Calculated properties

transition-state theory on r²SCAN+rVV10 gives the reaction O-H* + HfI4 → O-HfI3* + HI at a full inhibitor layer of butylphosphonic acid (bound by BuPO3H2 + OH* → PC4H10O3* + H2O; 3.4 per nm²) on amorphous SiO2 with 4.1 OH per nm² (1.45 nm² cell, gas at 10 Pa) (remark: not checked against measurements; an unconfirmed saddle; one patch of a glass that a learned potential made; the separated products may be too high; the slab has a lower form; with estimated vibrations) a common logarithm of the net per-site reaction rate in s⁻¹ at 150 °C, competition from other reactions ignored of -19.2, a common logarithm of the net per-site reaction rate in s⁻¹ at 250 °C, competition from other reactions ignored of -13.1 and a common logarithm of the net per-site reaction rate in s⁻¹ at 350 °C, competition from other reactions ignored of -9.5.
rev-vdW-DF2 gives SiH₂Br(ads) → SiH₂(ads) + Br(ads) on Si-terminated tetragonal MoSi₂(112) (remark: this method missed its lab check) an activation energy from the adsorbed reactant of 0.46 eV.